Computed values

| crystal | symmetry | case | functional | result |
|---|---|---|---|---|
| rhombohedral Tc<sub>3</sub>Sc<sub>2</sub>Si | R-3m | spin-orbit: if heavy | isotropic Eliashberg theory in r2SCAN | superconducting T<sub>c</sub> within the isotropic approximation to Eliashberg theory 0.4 K |
| tetragonal In<sub>4</sub>NaSe<sub>5</sub> | I4/m | - | isotropic Eliashberg theory in r2SCAN | superconducting T<sub>c</sub> within the isotropic approximation to Eliashberg theory 6.6 K |
| orthorhombic ScGe | Pnma | spin-orbit: if heavy | isotropic Eliashberg theory in r2SCAN | superconducting T<sub>c</sub> within the isotropic approximation to Eliashberg theory 0.0 K |
| monoclinic ReTi<sub>2</sub>Zr<sub>6</sub> | C2/m | spin-orbit: if heavy | Eliashberg theory (on r2SCAN's linear response, with PBEsol's spin-orbit correction) | superconducting T<sub>c</sub> within the isotropic approximation to Eliashberg theory 9.8 K; anisotropic Migdal–Eliashberg critical temperature T<sub>c</sub> (r²SCAN, SOC-corrected where applicable) 10.2 K; λ<sub>ep</sub> 1.00; logarithmic moment ω<sub>log</sub> of the Eliashberg spectral function at the r2SCAN level, after any spin-orbit correction 14.2 meV; r2SCAN electronic specific heat coefficient γ, including any spin-orbit correction 53.03 mJ/(mol K²); defect-free London length λ<sub>L</sub> calculated with r2SCAN, including the spin-orbit correction if any 106 nm |
| orthorhombic Cu<sub>3</sub>TeSe<sub>2</sub> | Imm2 | spin-orbit: if heavy | Eliashberg theory (on r2SCAN's linear response, with PBEsol's spin-orbit correction) | superconducting T<sub>c</sub> within the isotropic approximation to Eliashberg theory 1.2 K; anisotropic Migdal–Eliashberg critical temperature T<sub>c</sub> (r²SCAN, SOC-corrected where applicable) 1.3 K; λ<sub>ep</sub> 0.60; logarithmic moment ω<sub>log</sub> of the Eliashberg spectral function at the r2SCAN level, after any spin-orbit correction 8.1 meV; r2SCAN electronic specific heat coefficient γ, including any spin-orbit correction 17.27 mJ/(mol K²); defect-free London length λ<sub>L</sub> calculated with r2SCAN, including the spin-orbit correction if any 53 nm |
| hexagonal Hg<sub>4</sub>CaBa | P6/mmm | spin-orbit: if heavy | Eliashberg theory (on r2SCAN's linear response, with PBEsol's spin-orbit correction) | superconducting T<sub>c</sub> within the isotropic approximation to Eliashberg theory 1.3 K; anisotropic Migdal–Eliashberg critical temperature T<sub>c</sub> (r²SCAN, SOC-corrected where applicable) 1.9 K; λ<sub>ep</sub> 0.65; logarithmic moment ω<sub>log</sub> of the Eliashberg spectral function at the r2SCAN level, after any spin-orbit correction 5.8 meV; r2SCAN electronic specific heat coefficient γ, including any spin-orbit correction 15.81 mJ/(mol K²); defect-free London length λ<sub>L</sub> calculated with r2SCAN, including the spin-orbit correction if any 82 nm |
| orthorhombic Sc<sub>6</sub>O<sub>5</sub>N | Pmmm | - | isotropic Eliashberg theory in r2SCAN | superconducting T<sub>c</sub> within the isotropic approximation to Eliashberg theory 11.9 K |
| hexagonal Al<sub>5</sub>Nb | P6<sub>3</sub>22 | - | isotropic Eliashberg theory in r2SCAN | superconducting T<sub>c</sub> within the isotropic approximation to Eliashberg theory 13.8 K |